Computed values

DFT-PBEsol gives SiC in F-43m (in hydrostatic tension) a hydrostatic stress σ<sub>h</sub> (tension positive) at 12% average linear strain of 37.5 GPa, a hydrostatic stress σ<sub>h</sub> (tension positive) at 14% average linear strain of 38.6 GPa, a hydrostatic stress σ<sub>h</sub> (tension positive) at 16% average linear strain of 38.9 GPa, a hydrostatic stress σ<sub>h</sub> (tension positive) at 18% average linear strain of 38.5 GPa and a hydrostatic stress σ<sub>h</sub> (tension positive) at 20% average linear strain of 37.7 GPa.